Computed values

We ran r2SCAN meta-GGA on a Zn atom (bonded to 4 O; 3.88 Å from the defect) at interstitial H (charge +1; as a hydroxyl; nearest metals Ga at 2.5 Å, Zn at 2.6 Å, Zn at 2.9 Å, Zn at 2.9 Å and Zn at 3.0 Å) in amorphous Ga-Zn oxide (Ga:Zn = 1:5) (remark: not checked against measurements; a learned potential made the glass; without the cell's charged background, about 0.2 eV higher per unit of positive charge; with the core hole its sign may differ) and found that its Zn 1s binding energy shift in the initial-state approximation, relative to the Zn mean in the pristine film is 0.14 eV and its initial-state ΔBE(Zn 1s) vs. the same atom without the defect is 0.01 eV. We ran r2SCAN meta-GGA on a Zn atom (bonded to 4 O; 3.00 Å from the defect) at an O vacancy holding two H (charge 0; as two H on metals; the missing O was bonded to 3 In and 1 Zn; nearest metals In at 1.7 Å, Zn at 2.3 Å, In at 2.4 Å, In at 2.7 Å and In at 3.6 Å) in amorphous InZnO_x (In/Zn = 1/3) (remark: not checked against measurements; a learned potential made the glass; with the core hole its sign may differ) and found that its Zn 1s binding energy shift in the initial-state approximation, relative to the Zn mean in the pristine film is -0.04 eV and its initial-state ΔBE(Zn 1s) vs. the same atom without the defect is 0.02 eV. When a Zn atom (bonded to 3 O and 2 H; to 4 O without the defect; 1.76 Å from the defect) at an O vacancy holding two H (charge 0; as two H on metals; the missing O was bonded to 2 Ga and 1 Zn; nearest metals Ga at 1.8 Å, Zn at 2.0 Å, Zn at 3.0 Å, Zn at 3.1 Å and Ga at 3.2 Å) in amorphous GaZnO_x (Ga/Zn = 1/1) is calculated with r2SCAN meta-GGA (remark: not checked against measurements; a learned potential made the glass; includes a lasting rearrangement of the glass; with the core hole its sign may differ), the Zn 1s binding energy shift in the initial-state approximation, relative to the Zn mean in the pristine film is 0.70 eV and the initial-state ΔBE(Zn 1s) vs. the same atom without the defect is 0.52 eV. We ran r2SCAN meta-GGA on a Zn atom (bonded to 3 O; 3.65 Å from the defect) at an O vacancy (charge +2; the missing O was bonded to 2 Ga and 1 Zn; nearest metals Ga at 1.4 Å, Zn at 2.2 Å, Ga at 2.5 Å, Zn at 2.7 Å and Zn at 2.8 Å) in amorphous 2:1:3 indium-gallium-zinc oxide (remark: not checked against measurements; a learned potential made the glass; includes a lasting rearrangement of the glass; without the cell's charged background, about 0.2 eV higher per unit of positive charge; with the core hole its sign may differ) and found that its Zn 1s binding energy shift in the initial-state approximation, relative to the Zn mean in the pristine film is 1.08 eV and its initial-state ΔBE(Zn 1s) vs. the same atom without the defect is 0.09 eV. When a Zn atom (bonded to 4 O; 2.97 Å from the defect) at interstitial H (charge -1; as H on metal; nearest metals Zn at 1.7 Å, In at 1.9 Å, Zn at 2.7 Å, Zn at 2.8 Å and Zn at 3.0 Å) in amorphous InZnO_x (In/Zn = 1/5) is calculated with r2SCAN meta-GGA (remark: not checked against measurements; a learned potential made the glass; usually not the lowest form at this charge; includes a lasting rearrangement of the glass; without the cell's charged background, about 0.2 eV higher per unit of positive charge; with the core hole its sign may differ), the Zn 1s binding energy shift in the initial-state approximation, relative to the Zn mean in the pristine film is -0.21 eV and the initial-state ΔBE(Zn 1s) vs. the same atom without the defect is -0.05 eV.